1. Si4TiV in #38, (010) surface plane, 3.5 Å thick film: PBEsol surface energy per unit area 2.3 J/m²
2. BaO6PbZr2 in #123: PBE0 calculated E_gap 5.4 eV
3. IrO5W in #38: PET-OMat-S (machine-learned potential) polycrystalline shear modulus in the Voigt-Reuss-Hill approximation 85.81 GPa, Hill-averaged Young's modulus 224.2 GPa
4. Cl3PY2 in #123, point defect S_P, 1-in-4 replacement: PBE near-Fermi-level density of states (DOS, window half-width ≈ 0.4 eV) 0.152 states/eV per atom
5. Cr3Ga in #223: PBEsol near-Fermi-level density of states (DOS, window half-width ≈ 0.4 eV) 0.651 states/eV per atom
6. CHfW in #156, (11-20) surface plane, 7.7 Å thick film: r2SCAN surface energy per unit area 3.2 J/m²
7. MnNiTe2 in #164, (10-10) surface plane, 10.5 Å thick film: WC (remark: doubtful: it includes the strain energy of another functional's geometry) surface energy per unit area 0.7 J/m²
8. B2 CoFe, (110) surface plane, 4.0 Å thick film: PBE electron work function 4.7 eV
9. Al2AsIn2P3 in #8: PBE directionally averaged hole effective mass (harmonic mean) 0.198 m0, frequency of the highest optical mode at Γ in the computed cell 401.2 cm^-1
10. ordered InP0.375As0.625 in #6, point defect V_As⁰ (site 2 of 5), pure-element reservoirs, 32-atom supercell: r2SCAN+D3(BJ) (remark: doubtful: it includes the strain energy of another functional's geometry) formation enthalpy 2.9 eV
11. Al3Ga2InSb6 in #8: PBEsol calculated E_gap 0.3 eV
12. Ti2SiGeO8 in Immm, neutral O vacancy (next to 1 Ge, 1 Si and 1 Ti), 36-atom cell, from the pure elements: r2SCAN formation enthalpy 4.8 eV
13. LaO8Ta2Y in #3, point defect P_O (site 2 of 4), 1-in-16 replacement: PBE unit-cell edge length a 5.327 Å, b lattice parameter 5.802 Å, c-axis lattice parameter 5.427 Å, average distance from the dopant site to its nearest neighbor 2.435 Å, lattice volume change on a per-atom basis 3.855 %
14. B2Co3Ni in #42: PBE unit-cell edge length a 4.197 Å, b lattice parameter 7.059 Å, c-axis lattice parameter 7.026 Å, crystal density 8.203 g/cm3, mean NN distance 2.120 Å, minimum interatomic distance 2.099 Å
15. MoS2Se6W3 in #6, point defect V_W⁰ (site 1 of 3), pure-element reservoirs, 24-atom supercell: PET-OMat-S+D3(BJ) (machine-learned potential) formation enthalpy 4.9 eV
16. ordered AlAs0.25P0.75 in #215: PET-OMat-S (machine-learned potential) bulk elastic modulus 79 GPa
17. ordered Mg0.5Zn0.5O in #156, (11-20) surface plane, 4.9 Å thick film: PBE+D3(BJ) (remark: doubtful: it includes the strain energy of another functional's geometry) surface energy per unit area 1.5 J/m²
18. rutile germanium dioxide in #136, (100) surface plane, 6.7 Å thick film: revPBE (remark: doubtful: it includes the strain energy of another functional's geometry) surface energy per unit area 0.6 J/m²
19. BiSbSe3, point defect Ti_Bi in a sheet, 1-in-4 replacement: LAK (remark: doubtful) ionization potential (IP) 4.6 eV
20. AlAs2GaInP in #6: PET-MAD-S 1.6 (machine-learned potential) formation energy per atom -0.5 eV atom⁻¹
21. Ruddlesden-Popper barium orthostannate in #139, (001) surface plane, 19.9 Å thick film: revPBE E_vac − E_CBM 1.1 eV
22. matlockite-type BaFI in P4/nmm, (100) surface, 6.9 Å film: RPBE calculated E_gap 3.1 eV
23. ordered In0.5Ga0.5P in #8: PET-MAD-S 1.6 (machine-learned potential) formation energy per atom -0.3 eV atom⁻¹
24. AsBrCa2 in #156: LDA electron effective mass 0.26 m0
25. zinc-blende HgSe in F-43m, (110) surface, 13.0 Å film: PBEsol calculated E_gap 0.2 eV; vs experiment: bulk HgSe (F-43m): band gap 0.0 eV (zero-gap material)
26. Ag2CuSn in #59, (100) surface plane, 7.1 Å thick film: RPBE near-Fermi-level density of states (DOS, window half-width ≈ 0.2 eV) 0.333 states/eV per atom
27. N2OSiTi in #9: PBEsol (remark: doubtful) electron effective mass 3.87 m0
28. ordered CdS0.5Se0.5 in #156, (11-20) surface plane, 4.3 Å thick film: LDA ionization potential (IP) 6.3 eV
29. SnO2 in P3121, (0001) surface, 10.6 Å film: HSE06@PBE E_vac − E_CBM 5.6 eV; vs experiment: SnO2 (P42/mnm): electron affinity 4.9 eV
30. CsF6KNaSc in #47: PET-MAD-S 1.6 (machine-learned potential) polycrystalline shear modulus in the Voigt-Reuss-Hill approximation 25.37 GPa, Hill-averaged Young's modulus 63.23 GPa, frequency of the highest optical mode at Γ in the computed cell 521.9 cm^-1, Poisson's ratio (Voigt–Reuss–Hill average) 0.246, longitudinal sound speed in the polycrystalline material 4.556 km/s, polycrystalline transverse sound velocity 2.645 km/s
31. Sn2S3Te in P3m1, Bi substituting for Te, 1 in 4: PBE+D3(BJ) unit-cell edge length a 3.733 Å, c-axis lattice parameter 12.50 Å, mean distance between the dopant and its 3 nearest neighbours 2.968 Å, lattice volume change on a per-atom basis 1.926 %
32. ordered In0.5Ga0.5Te in #166, point defect V_Te⁰, 28 atoms/cell: PBEsol near-Fermi-level density of states (DOS, window half-width ≈ 0.4 eV) 0.412 states/eV per atom